DFT results

- monoclinic Mn₆Sn₂CN in C2/m: DFT-PBEsol Mn₃SnN–Mn₃SnC mixing energy (Cmcm endmembers as reference) 0.945 meV atom⁻¹, Poisson's ratio (Hill) 0.345, polycrystalline longitudinal elastic wave velocity vl 5.380 km/s, transverse acoustic velocity vT in polycrystalline form 2.618 km/s, θD from elastic constants 380.8 K